| Formula | Space group | System | Functional | Remark | Result | experiment |
|---|---|---|---|---|---|---|
| tetragonal MgSc2Au2 | P4/mbm, No. 127 | - | PET-OMat-S (machine-learned potential) | - | wavenumber of the lowest-lying optical phonon at the Brillouin zone centre (negative if imaginary) 55.53 1/cm | - |
| PtNi5 | P4/mmm | (110) surface, 3.6 Å film | HSE06 | doubtful: the run may have ended in a false, metastable or unconverged electronic or spin state | net magnetization 0.80 Bohr magnetons per atom | - |
| cubic Cs2InCrI6 | Fm-3m, No. 225 | neutral vacant In site, 40-atom host supercell | PBEsol | not the ground state; doubtful: the moment doesn't fit the electron count, so bands are partly filled on this k-mesh | net spin magnetic moment per cell 12.25 μB; maximum atom-resolved spin moment 3.125 μB | - |
| tetragonal B5N2P2As | I-4m2, No. 119 | Se substitutional on P, 25% Se doping | r2SCAN | - | a-axis lattice constant 3.035 Å; unit-cell edge length c 21.37 Å; mean distance between the dopant and its 4 nearest neighbours 2.035 Å; change in cell volume per atom 2.134 % | - |
| Li2AgAsSeS3 | Cm | - | MVS | doubtful | effective mass of electrons 0.64 m_e | - |
| triclinic KInAs | P-1, No. 2 | - | DD-RSH-CAM | - | theoretical band gap 0.90 eV | - |
| tetragonal CsAuC2 | P4/mmm, No. 123 | (110) surface plane, film 6.7 angstroms in thickness | PET-MAD-S 1.6 (machine-learned potential) | - | surface energy 0.16 J/m² | - |
| orthorhombic CdSe | Pmmn, No. 59 | - | HSE06 | - | theoretical band gap 1.55 eV | CdSe (hexagonal, P63mc): band gap 1.8 eV |
| In4Se3S | - | As substitutional on Se (site 3 of 3) in a sheet, sublattice concentration 1/12 | r2SCAN | - | substitution energy E_sub 1.89 eV | - |
| monoclinic GaAl4N5 | Cm, No. 8 | neutral vacant Ga site, 50-atom cell, chemical potentials of the pure elements | PBEsol | - | ΔEf 7.68 eV | - |
| hexagonal Ta3Nb2N5 | P-6m2, No. 187 | neutral vacant Nb site, 40-atom cell, chemical potentials of the pure elements | PBEsol | - | ΔEf 3.98 eV | - |
| trigonal LiYbCu2P2 | P-3m1, No. 164 | neutral P-on-Cu antisite defect, 24-atom host supercell | BEEF-vdW | - | D(E) averaged from about 0.4 eV below to about 0.4 eV above EF 0.189 states/eV per atom | - |
| monoclinic YHOS | P21/m, No. 11 | Mg substitutional on Y, sublattice concentration 1/8 | PBEsol | - | theoretical maximum bandgap in the neighbourhood of the Fermi energy 2.524 eV; theoretical E_gap (HOMO-LUMO) 0.000 eV | - |
| AgCu2GaS4 | I-42m | Sn substituting for Ga, 1 in 4 | r2SCAN | - | a-axis lattice constant 5.465 Å; unit-cell edge length c 10.49 Å; mean distance between the dopant and its 4 nearest neighbours 2.427 Å; change in cell volume per atom 1.826 % | - |
| monoclinic Sr4Ni4Sn2Si5Ge | Cm, No. 8 | - | PBEsol | - | D(E) averaged from about 0.4 eV below to about 0.4 eV above EF 0.455 states/eV per atom; ΔH_mix relative to Sr2Ni2SnSi3 (Cm) and Sr2Ni2SnGe3 (Cm) -4.085 meV per atom | - |
| Cu2HgSiSeTe3 | Cm | - | PBEsol | without LO-TO splitting | highest optical phonon frequency at Γ 365 1/cm | - |